DFT results

Task: estimate the r2SCAN+rVV10 result for polar orthorhombic (Pca21) Hf0.5Zr0.5O2 with Al on 6.25% of the cation sites and compensating vacancies on 1.56% of the O sites (clamped to the polar phase's (001) plane at +3% biaxial strain, in its own lowest orientation, one quasi-random Hf15Zr15Al2O63 cell).
Answer: effective coordination number of aluminum 5.0, mean interatomic distance from Al to its bonded neighbors 1.908 Å, effective coordination number of hafnium 6.2, mean interatomic distance from Hf to its bonded neighbors 2.122 Å, effective coordination number of zirconium 6.2 and mean interatomic distance from Zr to its bonded neighbors 2.140 Å